DFT results

- Cs2Ce(BO3)2 in R-3m: r2SCAN EFG V_zz (B) 2.62 ×10²¹ V/m², B quadrupolar asymmetry parameter η_Q 0.00, magnitude of e²qQ/h at the B site 2.57 MHz, highest pure quadrupole resonance frequency of boron 1.29 MHz, EFG V_zz (O) -5.86 ×10²¹ V/m², O quadrupolar asymmetry parameter η_Q 0.70
- Gd2Sc2Ge2C in I4/mmm: r2SCAN EFG V_zz (C) 0.88 ×10²¹ V/m², C quadrupolar asymmetry parameter η_Q 0.01
- Au₆Ca₂Ge₃ in No. 189: r2SCAN EFG V_zz (Ca) 1.15 ×10²¹ V/m², Ca quadrupolar asymmetry parameter η_Q 0.00, magnitude of e²qQ/h at the Ca site 1.14 MHz, highest pure quadrupole resonance frequency of calcium 0.243 MHz
- Co₂InNRu in No. 123: r2SCAN EFG V_zz (Co) 2.54 ×10²¹ V/m², Co quadrupolar asymmetry parameter η_Q 0.18, magnitude of e²qQ/h at the Co site 25.8 MHz, highest pure quadrupole resonance frequency of cobalt 5.50 MHz, EFG V_zz (Ru) 3.12 ×10²¹ V/m², Ru quadrupolar asymmetry parameter η_Q 0.00
- CsO₆U₂ in No. 74: r2SCAN+U EFG V_zz (Cs) 0.122 ×10²¹ V/m², Cs quadrupolar asymmetry parameter η_Q 0.35, magnitude of e²qQ/h at the Cs site 0.010 MHz, highest pure quadrupole resonance frequency of cesium 0.002 MHz
- Al₃C₃Y in No. 194: r2SCAN EFG V_zz (Y) -2.40 ×10²¹ V/m², Y quadrupolar asymmetry parameter η_Q 0.00
- GST-124 in No. 160: r2SCAN+rVV10 EFG V_zz (Ge) -2.09 ×10²¹ V/m², Ge quadrupolar asymmetry parameter η_Q 0.00, magnitude of e²qQ/h at the Ge site 9.88 MHz, highest pure quadrupole resonance frequency of germanium 1.65 MHz
- BaIn₂Sn₄ in No. 65: r2SCAN EFG V_zz (Ba) 5.38 ×10²¹ V/m², Ba quadrupolar asymmetry parameter η_Q 0.28, magnitude of e²qQ/h at the Ba site 30.7 MHz, highest pure quadrupole resonance frequency of barium 15.6 MHz, EFG V_zz (In) 5.72 ×10²¹ V/m², In quadrupolar asymmetry parameter η_Q 0.20
- AlAu₄Ga₂La in No. 166: r2SCAN EFG V_zz (Ga) 6.79 ×10²¹ V/m², Ga quadrupolar asymmetry parameter η_Q 0.00, magnitude of e²qQ/h at the Ga site 28.1 MHz, highest pure quadrupole resonance frequency of gallium 14.0 MHz, EFG V_zz (Al) 0.45 ×10²¹ V/m², Al quadrupolar asymmetry parameter η_Q 0.00
- Mg6IrAg2 in P-3m1: r2SCAN EFG V_zz (Ag) -1.54 ×10²¹ V/m², Ag quadrupolar asymmetry parameter η_Q 0.00
- HoTaO4 in C2/c: r2SCAN EFG V_zz (Ta) -26.0 ×10²¹ V/m², Ta quadrupolar asymmetry parameter η_Q 0.23, magnitude of e²qQ/h at the Ta site 1992 MHz, highest pure quadrupole resonance frequency of tantalum 424 MHz
- GaGeCl in Cmcm: r2SCAN+rVV10 EFG V_zz (Ga) -17.6 ×10²¹ V/m², Ga quadrupolar asymmetry parameter η_Q 0.21, magnitude of e²qQ/h at the Ga site 72.6 MHz, highest pure quadrupole resonance frequency of gallium 36.5 MHz, EFG V_zz (Ge) -1.25 ×10²¹ V/m², Ge quadrupolar asymmetry parameter η_Q 0.20